{"formula": "4H-SiC", "case": "carbon–fluorine complex (C_Si–F_C), 4H polytype, charge +2, spin 1/2, on the hexagonal site of Si and the quasi-cubic site of C, about Cs symmetry, nucleus: Si with 4 C at 1.87 to 1.92 Å, 2.69 Å from the atom with the most spin, mean of 2 alike", "xc": "PBEsol on HSE06 geometries", "remark": "the isotropic part lacks core polarization", "²⁹Si isotropic hyperfine coupling constant [MHz]": -64.7, "axial spin-dipolar term b of the ²⁹Si A-tensor (A∥ = a_iso + 2b) [MHz]": -3.64}